First-principles data

Calculations on La2S2Po (P-3m1) with DFT-r2SCAN yield a ΔHf of -2.3 eV atom⁻¹.
Calculations on ordered CdAl0.75Ga0.25AsS (R3m) with TASK yield a calculated band-gap energy of 2.4 eV.
Calculations on the NaPSe3(010) surface (C2/m) (film thickness 11.5 Å) with GAM yield an electron affinity (EA) of 3.1 eV.
With HSE12, we obtain for Ga3PdSc4 (P4/mmm) an electronic DOS in a window of about ±0.2 eV centered on the Fermi energy of 0.279 states/eV per atom.
With DFT-PBEsol, we obtain for an Ir_{Fe} center in AlFe2Mn (I4/mmm) (1 in every 16 substituted) (remark: doubtful) a M_tot per cell of 0.001 μ_B and a maximum local spin moment of 2.229 μ_B.
Calculations on the CoRuCaAs2(100) surface (I-4m2) (film thickness 7.9 Å) with OFR2 (remark: doubtful: it includes the strain energy of another functional's geometry) yield a surface energy γ of 1.4 J/m^2.
Calculations on a Sb_{Ta} center in Re3TaS4Te4 (R3m) (1 in every 4 substituted) with DFT-PBEsol yield a substitution energy E_sub of 2.9 eV.
Calculations on a Cr_{Hf} center (site 1 of 2) in Hf4CaS8 (R-3m) (1 in every 8 substituted) with PBEsol+DMFT yield a largest local d moment surviving at long times in the paramagnet of 3.666 μ_B and a max. instantaneous d moment of 3.796 μ_B.